Simulation summary

At the PBE level, Ge1 Pb2 Te3 (No. 156) (remark: doubtful: it includes the strain energy of another functional's geometry) shows an E_f of -0.26 eV atom⁻¹.
At the LDA level, Hf1 Re1 S2 Se2 (No. 187) shows an E_f of -0.73 eV atom⁻¹.
At the LDA level, Au1 Cl6 Cu5 (No. 146) (remark: doubtful: it relaxed to a cell whose proportions differ from the given one's by over 8%) shows an E_f of -0.51 eV atom⁻¹.
According to LDA, O6 Pb2 Ru1 Zr1 (No. 25) has an E_f of -2.03 eV atom⁻¹.
At the LDA level, Co1 Ni1 Si1 (No. 38) (remark: doubtful: it includes the strain energy of another functional's geometry) shows an E_f of -0.48 eV atom⁻¹.
At the r2SCAN+D4 level, CsCaBr2I (Pmma) shows an E_f of -2.28 eV atom⁻¹.
According to r2SCAN+rVV10, WMoSe4 (P-3m1) (remark: doubtful: it includes the strain energy of another functional's geometry) has an E_f of -0.68 eV atom⁻¹.
At the LDA level, Cd1 O3 Sn1 (No. 12) shows an E_f of -1.66 eV atom⁻¹.
According to PBE, In2HfTiSi2 (P-3m1) has an E_f of 0.08 eV atom⁻¹.
At the PBEsol level, Fe4AsP (P4mm) shows an E_f of -0.32 eV atom⁻¹.
According to SCAN, C1 P2 V4 (No. 189) (remark: doubtful: it includes the strain energy of another functional's geometry) has an E_f of -0.83 eV atom⁻¹.
At the PBE level, Co1 Ho1 Ni1 Sb2 (No. 129) shows an E_f of -0.47 eV atom⁻¹.